crystal; system; theory; remark; initial-state chemical shift of the O 1s binding energy from its mean in the defect-free film [eV]; O 1s binding energy shift in the initial-state approximation, relative to the same atom without the defect [eV]
amorphous InGaZnO4 (a-InGaZnO4); "O atom (bonded to 2 Ga and 1 Zn; 1.89 Å from the defect) at interstitial H (charge +1; as a hydroxyl; nearest metals Zn at 2.4 Å, Zn at 2.5 Å, Zn at 2.5 Å, In at 2.7 Å and Ga at 2.9 Å)"; DFT (r2SCAN); "not checked against measurements; a learned potential made the glass; without the cell's charged background, about 0.2 eV higher per unit of positive charge; with the core hole its sign may differ"; 0.46; 0.38